Simulation summary

atomic H adsorbed on Ge(100)-(2×1), with one OH and one H on each dimer, and every OH on the same side of the row, coverage 0.78 per nm²; rev-vdW-DF2//r²SCAN+rVV10 (remark: not checked against measurements; at best metastable, as a reacted form is lower in r2SCAN+rVV10; a bond of the surface opens); adsorbate binding energy E$_b$ (more negative = stronger binding): -1.61 eV; adsorption energy E$_{ads}$, with ½ E(H$_2$) as the adsorbate reference: 0.82 eV
SiMe3Cl adsorbed on Si(100)-(2×1), with one Cl on each dimer atom, coverage 0.85 per nm², intact; r²SCAN+rVV10 (remark: not checked against measurements); adsorbate binding energy E$_b$ (more negative = stronger binding): -0.30 eV
HNMe2 adsorbed on amorphous SiO2 with 4.1 F per nm², coverage 0.69 per nm², intact; RPBE-D3//r²SCAN+rVV10 (remark: not checked against measurements; one small patch, and a learned potential made the glass; the surface is metastable, as it has a lower form); adsorbate binding energy E$_b$ (more negative = stronger binding): -0.60 eV
Rh(CH$_2$CHCH$_2$)$_3$ adsorbed on Si-terminated MnP-type RhSi(011) (axes b < a < c); optB88-vdW//rev-vdW-DF2 (remark: the same calculation in rev-vdW-DF2 missed its lab check); adsorption energy ΔE$_{ads}$ (exothermic negative): -1.42 eV; formation energy referenced to solid Rh and gas-phase CH$_4$ and H$_2$: 8.94 eV
SiH2I2 adsorbed on amorphous Al2O3 with 7.2 OH per nm², coverage 0.90 per nm², intact; rev-vdW-DF2//r²SCAN+rVV10 (remark: not checked against measurements; partly dissociated, with a bond stretched by over 18%; one small patch, and a learned potential made the glass; the surface is metastable, as it has a lower form; a bond of the surface opens); adsorbate binding energy E$_b$ (more negative = stronger binding): -1.15 eV
CH$_3$CH$_2$CH$_3$ on the (110) surface of tungsten; RPBE//rev-vdW-DF2 (remark: the same calculation in rev-vdW-DF2 missed its lab check); adsorption energy ΔE$_{ads}$ (exothermic negative): 0.24 eV; formation energy (reference species: CH$_4$(g), H$_2$(g)): 1.84 eV
AlCl3 adsorbed on bare TiSi2(001), Strukturbericht type C54, undissociated, 0.64 molecules/nm²; r²SCAN+rVV10 (remark: not checked against measurements; the thin slab distorts; counts from the monomer, though the vapour can be largely dimers; the surface is metastable, as it has a lower form; at best metastable, as a reacted form is lower in r2SCAN+rVV10; a bond of the surface opens); adsorbate binding energy E$_b$ (more negative = stronger binding): -3.02 eV
SiMe3(NMe2) adsorbed on bare rutile TiO2(110), coverage 0.87 per nm², intact; HSE06-D3//r²SCAN+rVV10 (remark: not checked against measurements; depends on the slab's thickness); adsorbate binding energy E$_b$ (more negative = stronger binding): -1.31 eV
HNMe2 adsorbed on hydroxylated bixbyite In2O3(111), with 3.4 bridging OH per nm², coverage 0.56 per nm², intact; r²SCAN+rVV10 (remark: not checked against measurements); adsorbate binding energy E$_b$ (more negative = stronger binding): -1.36 eV
MoF6 adsorbed on a free monolayer of h-BN, coverage 0.74 per nm², intact; rev-vdW-DF2//r²SCAN+rVV10 (remark: not checked against measurements); adsorbate binding energy E$_b$ (more negative = stronger binding): -0.25 eV
CoCp(CO)2 adsorbed on bare Cu2O(111), coverage 0.81 per nm², intact; ωB97M-V//r²SCAN+rVV10 (remark: not checked against measurements; the surface is metastable, as it has a lower form; a bond of the surface opens); adsorbate binding energy E$_b$ (more negative = stronger binding): -1.61 eV
H2O adsorbed on Ru(0001), with a quarter layer of O in hcp hollows (2×2), coverage 0.99 per nm², intact; vdW-DF2 (remark: not checked against measurements); adsorbate binding energy E$_b$ (more negative = stronger binding): -0.66 eV
GaEt3 adsorbed on bare monoclinic ZrO2(-111), coverage 0.75 per nm², intact; ωB97M-V//r²SCAN+rVV10 (remark: not checked against measurements); adsorbate binding energy E$_b$ (more negative = stronger binding): -1.90 eV
atomic N adsorbed on bare InP(110), coverage 0.68 per nm²; RPBE-D3//r²SCAN+rVV10 (remark: the same calculation in r2SCAN+rVV10 missed its lab check; a bond of the surface opens); adsorbate binding energy E$_b$ (more negative = stronger binding): -3.31 eV; adsorption energy E$_{ads}$, with ½ E(N$_2$) as the adsorbate reference: 1.75 eV
HCl adsorbed on Ni-terminated δ-Ni2Si(100) (axes b < a < c); RPBE//rev-vdW-DF2 (remark: the same calculation in rev-vdW-DF2 missed its lab check; some starts fell apart, so it may be short-lived); adsorption energy ΔE$_{ads}$ (exothermic negative): -0.12 eV
W(CO)$_6$ adsorbed on a β-Si$_3$N$_4$(0001) surface terminated with 6.0 OH nm⁻² and 6.0 NH nm⁻², coverage 0.67 per nm², intact; r²SCAN+rVV10 (remark: not checked against measurements; the surface is metastable, as it has a lower form); adsorbate binding energy E$_b$ (more negative = stronger binding): -0.66 eV